Simulation summary

| compound | system | method | remark | log₁₀(k_TST/s⁻¹) per bond (80 °C, [etchant] = 1 M) |
|---|---|---|---|---|
| the aqueous cleavage of the Si-O bond of Si(OH)3-OAl(OH)3⁻ (a cluster model of a silicate of Al) by F⁻ | 3 further explicit waters, etchant at 1 mol/L, associative path | PBE0-D3(BJ)/SMD//B3LYP-D4 | this method missed its lab check; the change with temperature is unreliable; continuum solvation is poor at so high a charge; the metal has fewer neighbors than in many solids, so may react far more easily than its film; the metal may hold too few waters; forms with a further bridge, which can be much lower, were left out | -3.6 |